Computed values

According to DFT-PBEsol, the band of the antisymmetric Si-O stretch of O bonded to La and two Si (one mode per cell) at the reacting site after the step La-O-H* + Hf(NMe2)4 → La-O-Hf(NMe2)3* + HNMe2 (earlier: LaCp3 binds at O-H and loses Cp as CpH, then H2O replaces the grafted group's Cp with OH, releasing CpH (twice)) on SiO2(101) (α-cristobalite, 4.9 single silanols/nm²) (cell covering 1.6 square nanometres) (remark: such values missed their lab check in r2SCAN+rVV10; another conformer than in r2SCAN+rVV10; other bonds also changed, which the equation doesn't show; the product may have lower forms) has a harmonic frequency ω of 1037 cm^-1.